First-principles data

ordered Ga₀.₁₂₅Al₀.₈₇₅N in Cm, ruthenium-for-gallium substitution (RuGa), ordered alloy by DFT (r2SCAN) → minimum Ru–N interatomic distance in charge state +3 1.88 angstrom, Δr(Ru) from the lattice site, q = +3 0.07 angstrom, minimum Ru–N interatomic distance in charge state +2 1.90 angstrom, Δr(Ru) from the lattice site, q = +2 0.13 angstrom, minimum Ru–N interatomic distance in charge state +1 1.96 angstrom, Δr(Ru) from the lattice site, q = +1 0.15 angstrom
YAl3N4 in Cm, Ru on Y's site, an ordered alloy by hybrid DFT (HSE06) → minimum Ru–N interatomic distance in charge state 0 2.00 angstrom, Δr(Ru) from the lattice site, q = 0 0.10 angstrom, minimum Ru–N interatomic distance in charge state -1 2.06 angstrom, Δr(Ru) from the lattice site, q = -1 0.17 angstrom, minimum Ru–N interatomic distance in charge state -2 2.07 angstrom, Δr(Ru) from the lattice site, q = -2 0.34 angstrom
ordered In₀.₁₂₅Al₀.₈₇₅N in Cm, ruthenium-for-aluminum substitution (RuAl), chemically ordered alloy, 4b site, 4 N neighbors, mean bond length 1.90 Å by DFT (r2SCAN) → minimum Ru–N interatomic distance in charge state 0 2.05 angstrom, Δr(Ru) from the lattice site, q = 0 0.15 angstrom, minimum Ru–N interatomic distance in charge state -2 2.18 angstrom, Δr(Ru) from the lattice site, q = -2 0.26 angstrom
ordered Sc₀.₁₂₅Al₀.₈₇₅N in Cm, ruthenium interstitial defect (Ruᵢ), ordered alloy by hybrid DFT (HSE06) → minimum Ru–N interatomic distance in charge state +3 1.95 angstrom, minimum Ru–N interatomic distance in charge state +2 2.06 angstrom, minimum Ru–N interatomic distance in charge state +1 2.24 angstrom, minimum Ru–N interatomic distance in charge state 0 1.97 angstrom, minimum Ru–N interatomic distance in charge state -1 2.02 angstrom, minimum Ru–N interatomic distance in charge state -2 2.06 angstrom
wurtzite gallium nitride, ruthenium-for-gallium substitution (RuGa) by DFT (r2SCAN) → minimum Ru–N interatomic distance in charge state +3 1.88 angstrom, Δr(Ru) from the lattice site, q = +3 0.05 angstrom, minimum Ru–N interatomic distance in charge state +2 1.90 angstrom, Δr(Ru) from the lattice site, q = +2 0.08 angstrom, minimum Ru–N interatomic distance in charge state +1 1.95 angstrom, Δr(Ru) from the lattice site, q = +1 0.08 angstrom